optB88-vdW run on iridium gold silicide (Ir2AuSi2) in I4/mmm, #139, (101) face, 6.9 Å thick film finished: density of states within about 0.2 eV of the Fermi level = 0.399 states/eV per atom
DFT (LDA) run on intermetallic Ca3Pd2Ag (110) in P4/mmm, #123, 7.5 Å thick film (remark: doubtful) finished: density of states within about 0.2 eV of the Fermi level = 0.358 states/eV per atom
DFT (LDA) run on tetragonal YC2 (001) in I4/mmm, #139, 9.2 Å thick film finished: density of states within about 0.2 eV of the Fermi level = 0.372 states/eV per atom
vdW-DF run on intermetallic Sc2PtSn in P4/mmm, #123 finished: density of states within about 0.2 eV of the Fermi level = 0.652 states/eV per atom, mean Fermi velocity = 3.979 10⁵ m/s
DFT-PBEsol run on intermetallic BaSr2Zn4 (100) in Immm, #71, 8.8 Å thick film finished: density of states within about 0.2 eV of the Fermi level = 0.847 states/eV per atom
DFT (LDA) run on indium gold antimonide (InAu2Sb) in Pmmn, #59, (100) face, 8.8 Å thick film finished: density of states within about 0.2 eV of the Fermi level = 0.332 states/eV per atom
r2SCAN+SOC run on intermetallic MgYAl (10-10) in P-62m, #189, 19.0 Å thick film finished: density of states within about 0.2 eV of the Fermi level = 0.545 states/eV per atom
vdW-DF-cx run on palladium platinum germanide (Pd2PtGe2) in Cmc2_1, #36, (010) face, 20.4 Å thick film finished: density of states within about 0.2 eV of the Fermi level = 0.300 states/eV per atom